Simulation summary

Within r2SCAN+rVV10, Ti4SeTe7 [Pm] is found to have a formation energy of -0.78 eV per atom.
Within BEEF-vdW, PtBiSe [Pmn21, #31] is found to have a formation energy of -0.29 eV per atom.
Within HSE06, FeCo3Pt3 [Cm, #8] (remark: doubtful: it includes the strain energy of another functional's geometry) is found to have a formation energy of -0.32 eV per atom.
Sc3CuGa3Ge2 [P-62m, #189] was studied in MACE-MPA-0 (machine-learned potential), where its formation energy equals -0.61 eV per atom.
VHg [P21/m] was studied in RPA@PBEsol (remark: doubtful: it includes the strain energy of another functional's geometry), where its formation energy equals 0.22 eV per atom.
Within HSE06, ScHfPt4Si2 [Amm2] is found to have a formation energy of -1.28 eV per atom.
CdMgSSe [Pmm2] was studied in r2SCAN (remark: doubtful: it includes the strain energy of another functional's geometry), where its formation energy equals -1.18 eV per atom.
Within r2SCAN, In5P3Sb2 [Imm2, #44] is found to have a formation energy of -0.28 eV per atom.
Cu5AgP [P4/mmm, #123] was studied in PBEsol, where its formation energy equals 0.01 eV per atom.
CoNi3Cu4 [P4mm] was studied in LDA (remark: doubtful: it includes the strain energy of another functional's geometry), where its formation energy equals 0.06 eV per atom.
Within RPA@r2SCAN, ZrCd3 [Pm-3m, #221] is found to have a formation energy of -0.15 eV per atom.
SrCu2GeO4 [I-42m] was studied in TM, where its formation energy equals -1.53 eV per atom.
Within HSE06, Sc3SnN2 [P63/mmc, #194] is found to have a formation energy of -1.63 eV per atom.
SrPb2Te3 [P-3m1, #164] was studied in WC, where its formation energy equals -0.80 eV per atom.
MgSn3C [Pm-3m, #221] was studied in r2SCAN, where its formation energy equals 0.87 eV per atom.
Within PBEsol, Mo3Pt5 [Pbam, #55] is found to have a formation energy of -0.25 eV per atom.
Within r2SCAN+rVV10, C22F14 [C2/m, #12] is found to have a formation energy of -0.62 eV per atom.
HfSnTe4 [C2/m, #12] was studied in r2SCAN (remark: doubtful: it includes the strain energy of another functional's geometry), where its formation energy equals -0.53 eV per atom.
NbO2 [Pa-3, #205] was studied in LDA (remark: doubtful: it includes the strain energy of another functional's geometry), where its formation energy equals -2.72 eV per atom. Experiment gives NbO2 (I41/a) a formation enthalpy of -790 kJ/mol, or -2.73 eV/atom.
As4S3Te3 [Cm, #8] was studied in PET-OMat-S+D3(BJ) (machine-learned potential), where its formation energy equals -0.08 eV per atom.
Within mBEEF, Ba4PtSI2 [P2/m, #10] (remark: doubtful: it includes the strain energy of another functional's geometry) is found to have a formation energy of -1.68 eV per atom.
MnPd2Li [Fm-3m, #225] was studied in MS-B86bl, where its formation energy equals -0.44 eV per atom.
Sc4SiGeS2 [P2/m, #10] was studied in HSE06 (remark: doubtful: it includes the strain energy of another functional's geometry), where its formation energy equals -1.43 eV per atom.
LaInHgSe3 [Cmcm] was studied in PET-OMat-S (machine-learned potential), where its formation energy equals -0.95 eV per atom.